Computed values

| compound | case | theory | remark | Co 2p3/2 binding energy shift relative to the substrate peak [eV] |
|---|---|---|---|---|
| pristine Co(0001) | surface Co atom (bonded to 9 Co, and to 2 C and Ru of the adsorbate; 0.1 Å above the adsorbate-free surface's top heavy atom) beside intact adsorbed tricarbonyl(1,3-cyclohexadiene)ruthenium, surface concentration Γ = 1.19 nm⁻² | PBEsol ΔSCF on r2SCAN+rVV10 geometries | its lab check passed, but had no case like this; about the mean of a spin-split line | -0.04 |